DFT results

Q: What does r2SCAN meta-GGA give for Sr2RhAu3Ga4 (P-4m2, tetragonal)?
A: The electronic DOS at the Fermi energy is 0.52 per eV per atom.

Task: estimate the r2SCAN meta-GGA result for BaPdP2 (Cmcm, orthorhombic).
Answer: electronic DOS at the Fermi energy 0.31 per eV per atom

Task: estimate the r2SCAN meta-GGA result for Pd2Zn2In (P4/mbm, tetragonal).
Answer: electronic DOS at the Fermi energy 0.32 per eV per atom

Q: What does r2SCAN meta-GGA give for La4IrIn (C2/c, monoclinic)?
A: The electronic DOS at the Fermi energy is 0.74 per eV per atom.

Task: estimate the r2SCAN meta-GGA result for Sc2MgPd5 (Pbam).
Answer: electronic DOS at the Fermi energy 0.23 per eV per atom

Q: What does r2SCAN meta-GGA give for Sr2Au4SnGe3 (P-4m2)?
A: The electronic DOS at the Fermi energy is 0.35 per eV per atom.

Task: estimate the r2SCAN meta-GGA result for LaNi5Ge3 (Cmcm, orthorhombic).
Answer: electronic DOS at the Fermi energy 0.54 per eV per atom

Task: estimate the r2SCAN meta-GGA result for CrFePd4 (P4/mmm, tetragonal).
Answer: electronic DOS at the Fermi energy 0.74 per eV per atom

Task: estimate the r2SCAN meta-GGA result for Ti6RuBi2 (P-62m, hexagonal).
Answer: electronic DOS at the Fermi energy 0.71 per eV per atom

Q: What does r2SCAN meta-GGA give for ScCrRu2C (P4/mmm, tetragonal)?
A: The electronic DOS at the Fermi energy is 0.19 per eV per atom.

Task: estimate the r²SCAN+rVV10 result for Rb4PuO4 (C2/m, monoclinic).
Answer: electronic DOS at the Fermi energy 0.096 per eV per atom

Task: estimate the r2SCAN meta-GGA result for Y6Ni2Ru (Immm, orthorhombic).
Answer: electronic DOS at the Fermi energy 0.91 per eV per atom

Q: What does r2SCAN meta-GGA give for Y3Ir7Si4 (C2/m, monoclinic)?
A: The electronic DOS at the Fermi energy is 0.33 per eV per atom.

Task: estimate the r2SCAN meta-GGA result for Sc2MgPt (P4/mmm, tetragonal).
Answer: electronic DOS at the Fermi energy 0.54 per eV per atom

Q: What does r2SCAN meta-GGA give for Y5Ni2Cu (I4/mcm, tetragonal)?
A: The electronic DOS at the Fermi energy is 1.10 per eV per atom.

Q: What does r2SCAN meta-GGA give for Y2Pd12As7 (P-3, trigonal)?
A: The electronic DOS at the Fermi energy is 0.49 per eV per atom.

Task: estimate the r²SCAN+rVV10 result for KCuZrTeS2 (Cmcm).
Answer: electronic DOS at the Fermi energy 0.058 per eV per atom

Task: estimate the r2SCAN meta-GGA result for LaSc2Cu4Al (R-3m).
Answer: electronic DOS at the Fermi energy 0.63 per eV per atom

Task: estimate the r2SCAN meta-GGA result for Ti3MoSn2 (Cmmm).
Answer: electronic DOS at the Fermi energy 0.55 per eV per atom

Task: estimate the r2SCAN meta-GGA result for Mg2Ir3Sn (P-3m1).
Answer: electronic DOS at the Fermi energy 0.19 per eV per atom

Task: estimate the r2SCAN meta-GGA result for Hf2CrNi (P4/mmm, tetragonal).
Answer: electronic DOS at the Fermi energy 0.83 per eV per atom

Task: estimate the r2SCAN meta-GGA result for Mg8Ga3Sn3 (P-1, triclinic).
Answer: electronic DOS at the Fermi energy 0.37 per eV per atom

Q: What does r2SCAN meta-GGA give for TiNb2Zn (P4mm)?
A: The electronic DOS at the Fermi energy is 0.83 per eV per atom.

Task: estimate the r2SCAN meta-GGA result for Ca12MgPd5 (Immm, orthorhombic).
Answer: electronic DOS at the Fermi energy 0.66 per eV per atom

Task: estimate the r2SCAN meta-GGA result for CrMn (Pm-3m, cubic).
Answer: electronic DOS at the Fermi energy 0.67 per eV per atom

Q: What does r2SCAN meta-GGA give for Sr2AgZn4Al3 (P-4m2, tetragonal)?
A: The electronic DOS at the Fermi energy is 0.44 per eV per atom.

Q: What does r²SCAN+rVV10 give for Y8Te4Se3S (R-3m, rhombohedral)?
A: The electronic DOS at the Fermi energy is 0.32 per eV per atom.

Q: What does r2SCAN meta-GGA give for ZrAu2Zn (Fm-3m, cubic)?
A: The electronic DOS at the Fermi energy is 0.38 per eV per atom.

Task: estimate the r2SCAN meta-GGA result for MgZr5Co6 (Immm, orthorhombic).
Answer: electronic DOS at the Fermi energy 0.38 per eV per atom

Task: estimate the r2SCAN meta-GGA result for BaNi2Rh (R3m, rhombohedral).
Answer: electronic DOS at the Fermi energy 0.88 per eV per atom

Q: What does r2SCAN meta-GGA give for Ti2Pd2Au3 (C2/m, monoclinic)?
A: The electronic DOS at the Fermi energy is 0.55 per eV per atom.

Task: estimate the r2SCAN meta-GGA result for HfNi9Si2 (P4/mmm, tetragonal).
Answer: electronic DOS at the Fermi energy 0.39 per eV per atom